## beta-Ga2O3 (space group C2/m), Ag on Ga's site, in its lowest form at each charge
HSE06 results
remark: not checked against measurements
(+/0) thermodynamic transition level above the valence band edge: 1.04 eV
pressure coefficient of the (+1/0) transition level relative to the valence band maximum: 15 meV/GPa
d(E$_C$ − E$_T$)/dp, +1/0 level: 31 meV/GPa

## the gas-phase reaction B(SMe)3 → B(SMe)2 + SMe
PBE0-D3(BJ) results
B-S internuclear distance to the outgoing ligand in the undissociated reactant: 1.798 Å
total WMBO to the leaving ligand: 1.25
relaxed bond force constant k$_{relaxed}$ for the bond that dissociates: 318 N/m
QTAIM charge of the leaving ligand in the reactant: -0.57 e
bond snapping energy (electronic, unrelaxed fragments): 426 kJ/mol

## low-density amorphous InGaZnO$_4$ (5.24 g/cm³), O atom (bonded to 1 In and 2 Ga; 3.04 Å from the defect) at interstitial H (charge -1; as a hydroxyl; nearest metals Ga at 2.5 Å, Zn at 2.5 Å, In at 2.7 Å, Zn at 3.0 Å and In at 3.1 Å)
HSE06 on r2SCAN geometries results
remark: such values missed their lab check; a learned potential made the glass; it may ionize in a larger cell; metals trap two of the electrons, and in HSE06 such forms are almost never as stable as charge +1; includes a lasting rearrangement of the glass
¹⁷O C_Q: 5.66 MHz

## alpha-quartz SiO$_2$ (space group P3$_2$21, trigonal), Cu atom occupying a Si lattice site, charge 0, spin 3/2, about C2 symmetry, nucleus: Si with 4 O at 1.61 to 1.63 Å, 3.11 Å from the atom with the most spin, mean of 2 alike, the lower in isotropic coupling's size of 2 such
PBEsol on HSE06 geometries results
remark: the isotropic part lacks core polarization
isotropic ²⁹Si hyperfine parameter A$_{iso}$: -1.43 MHz
²⁹Si anisotropic HFCC A$_{aniso}$ (A∥ = A$_{iso}$ + 2A_aniso): -0.86 MHz

## breakup of surface-bound Mo(C$_6$H$_6$) into surface-bound Mo and C$_6$H$_6$ fragments on (110)-oriented molybdenum predosed with oxygen to a surface density of 10.7 atoms/nm², surface cell area 1.12 nm²
rev-vdW-DF2 results
remark: this method missed its lab check on clean surfaces' barriers; the layer rearranges into a higher form than its reference, and a lower one may exist; the layer has a lower arrangement that the search missed; only an estimate, as no saddle converged
reverse activation barrier from the separately adsorbed products: 1.36 eV

## formation of the CF$_3$⁺ fragment ion via e⁻ + Sb(CF$_3$) → Sb + CF$_3$⁺ + 2e⁻ in the gas phase
CCSD(T)//ωB97X-D3(BJ) results
remark: not checked against measurements
thermochemical threshold E$_{th}$(0 K): 11.00 eV

## Si-Si cleavage reaction between F⁻(aq) and the Si(OH)$_2$F-SiH$_3$ cluster model of silicon, microsolvated by 3 extra waters, 1 mol/L etchant, associative route
ωB97M-V/SMD//B3LYP-D4 results
remark: this method missed its lab check
free energy of the pre-reaction complex with respect to the isolated reactants at 25 °C: 14.8 kJ/mol
activation free energy from the separated reactants to the first transition state (Si–F bond formation) at 25 °C: 19.9 kJ/mol
Gibbs free energy of the first intermediate (adduct) relative to the separated reactants at 25 °C: -1.5 kJ/mol
free energy of the second transition state (Si–Si bond breaking) with respect to the isolated reactants at 25 °C: 49.0 kJ/mol
ΔG(IM2) relative to isolated reactants (bond cleaved, new group on central atom, T = 25 °C): 26.6 kJ/mol
free energy of the product complex with respect to the isolated reactants at 25 °C: -114.7 kJ/mol

## interstitial N$_2$ in amorphous InGaZnO_x (In:Ga:Zn = 1:2:1), relative to N$_2$ gas with E$_F$ at the conduction band minimum, for a void-adjacent site whose q = 0 configuration is molecular N$_2$ with neither N metal-bound
HSE06 results
remark: a learned potential made the glass; not checked against measurements; without dispersion; one site in one model
E^f (q = 0): 1.33 eV

## Cl_O in amorphous In-Ga-Zn-O (In:Ga:Zn = 3:2:1), O site with bonds to Ga (1.86, 1.95 Å) and In (2.15 Å) before defect formation, ε$_F$ at the CBM, μ = ½E(Cl$_2$) and ½E(O$_2$)
r2SCAN results
remark: a learned potential made the glass; not checked against measurements; one site in one model; includes a lasting rearrangement of the glass
E^f (q = +1): 0.92 eV

## the reaction CHNH2* → NH2* + CH* on Ru(0001)
RPBE//rev-vdW-DF2 results
remark: not checked against measurements
ΔE of reaction with adsorbates at infinite separation: -0.70 eV

## SiFI3* → SiFI2* + I* on Co/Si-terminated CoSi(100)
harmonic transition-state theory on r2SCAN+rVV10//rev-vdW-DF2 results
remark: the same calculation in rev-vdW-DF2 missed its lab check on barriers; the barrier may be too low, as DFT didn't follow the whole path; the slab's lower magnetic state isn't used
log10 of the rate constant of the forward reaction in s⁻¹ at 200 °C: 11.0
log10 of the rate constant of the forward reaction in s⁻¹ at 300 °C: 11.2
log10 of the rate constant of the forward reaction in s⁻¹ at 400 °C: 11.4
log10 of the backward rate constant in site⁻¹ s⁻¹ at 300 °C and unit coverages: 6.0
log10 of the reaction probability per gas-surface collision at 300 °C: 0.0

## Mg in place of one Ta atom 1.2 Å below the Si-terminated TaSi2(10-12) surface, Mg relaxes off the site
BEEF-vdW on rescaled rev-vdW-DF2 geometries results
remark: the same calculation in rev-vdW-DF2 missed its lab check on pure metals
substitutional formation energy E$_{form}$ (Mg supplied by solid magnesium, Ta removed to solid tantalum): 0.99 eV
E$_{seg}$ (vs. equivalent site 4.2 Å deep, negative when this site is preferred): -1.92 eV